## tantalum carbide (TaC) in Fm-3m, F_i diffusion, in its equilibrium configuration F kicks out a host C and occupies its site, at the rate-limiting transition state for 3D diffusion, F coordinated by 1 C and 3 Ta, host C displaced off-lattice
DFT (r2SCAN) results
net Bader charge of fluorine: -0.80 e
QTAIM atomic basin volume of F: 7.6 Å³

## amorphous In-Ga-Zn-O (In:Ga:Zn = 3:1:1), 18 non-hydroxyl O atoms (those within 4 Å of the defect) at an O vacancy holding two H (charge +2; as one H on metal and a hydroxyl; the missing O was bonded to 3 In; nearest metals In at 1.8 Å, In at 2.5 Å, In at 2.7 Å, Zn at 3.3 Å and In at 3.5 Å)
DFT (r2SCAN) results
remark: not checked against measurements; a learned potential made the glass; without the cell's charged background, about 0.2 eV higher per unit of positive charge
average initial-state O 1s core-level binding energy shift relative to the same atoms in the defect-free structure: -0.04 eV

## gas-phase reaction Hf(iBu)Cl3 → HfHCl3 + Me2C=CH2
ωB97M-V//PBE0-D3(BJ) results
remark: not checked against measurements
heat of reaction at 298 K (ΔH, negative if exothermic): 119.0 kJ/mol
free energy change ΔG for the reaction at 298 K, 1 bar: 69 kJ/mol
free energy change ΔG for the reaction at 500 K, 1 bar: 32 kJ/mol
free energy change ΔG for the reaction at 700 K, 1 bar: -5 kJ/mol

## antipolar orthorhombic Pbca HfO2 with cation fractions of 12.5% lanthanum and 6.25% molybdenum, stress-free, Hf26La4Mo2O64 SQS supercell, one configuration
HSE06 on r2SCAN+rVV10 geometries results
remark: not checked against measurements
energy referenced to the polar Pca21 structure: 11.1 meV per formula unit

## Ru(tmm)(CO) adsorbed on Ru(10-11), tmm: trimethylenemethane
r2SCAN+rVV10//rev-vdW-DF2 results
remark: the same calculation in rev-vdW-DF2 missed its lab check
formation energy relative to Ru(s), CH4(g), H2O(g) and H2(g): 3.93 eV

## Nb-substituted 2H-WS2 (P63/mmc, 2% of W replaced, N_Nb = 3.7×10²⁰ cm⁻³), layered bulk, neutral dopants in a periodic supercell, undoped r2SCAN+rVV10 lattice parameters, without SOC
LAK on r2SCAN+rVV10 geometries results
remark: not checked against measurements
energy of the conduction valley at 0.25 of the way from K to H relative to the band edge (undoped host): 0.163 eV
change on doping in the energy of the conduction valley at 0.25 of the way from K to H relative to the band edge: 0.009 eV

## the reaction Rh(CH2CHCH2)(CO)2* + H* → Rh(CO)2* + CH3CHCH2* on Rh(211)
rev-vdW-DF2 results
remark: this method puts whole depositions too far uphill
reaction energy for separately adsorbed reactants and products: 0.05 eV

## HfO2 in Pca21, interstitial H, net spin 1 μB at charge 0 and 0 μB at charge -1, in a metastable form at charge 0
HISS results
remark: one charge is never the lowest (negative U); from an extrapolated curve; such barriers missed their lab check, and real ones can be far lower
classical hole-capture energy barrier from the crossing of the configuration-coordinate curves, initial charge -1: 0.28 eV

## zinc oxide (ZnO), oxygen-site nitrogen complexed with zinc-site copper (N_O–Cu_Zn), charge 0, spin 1, about C1 symmetry, nucleus: O with 4 Zn at 1.98 to 1.99 Å, 3.75 Å from the atom with the most spin
PBEsol on HSE06 geometries results
isotropic hyperfine interaction with the oxygen-17 nucleus: -2.43 MHz
uniaxial hyperfine constant b of the oxygen-17 nucleus (A∥ = a + 2b): -2.44 MHz
electric quadrupole interaction constant eQV_zz/h of O-17: -0.34 MHz
Voronoi atomic spin population ρ: 0.027 electrons

## alpha-aluminum oxide in R-3c, hydrogen interstitial complexed with oxygen-site nitrogen (H_i–N_O), most favourable atomic arrangement for each defect charge
hybrid DFT (HSE06) results
remark: the supercell may bias an open shell's anisotropy; not checked against measurements
formation energy shift per percent of tensile biaxial (001) strain, q = +1, at EF = EV: 28 meV/%
minimum ∂E_form/∂ε over orientations, uniaxial tension along [100] with lateral relaxation, charge state +1, Fermi level at Ev: -11 meV/%
max. dE_f/dε over orientations (uniaxial stress ∥ [100], tensile ε > 0, q = +1, EF = E_VBM): 21 meV/%

## amorphous InGaZnO4 quenched at 270 K/ps, 24 Ga atoms, no defects, quench #3
DFT (r2SCAN) results
remark: not checked against measurements; a learned potential made the glass
average initial-state Ga 1s binding energy shift of the 18 atoms coordinated by 4 O, relative to the average over all Ga atoms: 0.04 eV
average initial-state Ga 1s binding energy shift of the 6 atoms coordinated by 5 O, relative to the average over all Ga atoms: -0.11 eV

## free-standing MoSi2N4 monolayer with N at the Mo site
hybrid DFT (HSE06) results
stable charge state, max.: 1 e
lower limit of the stable charge-state range: -1 e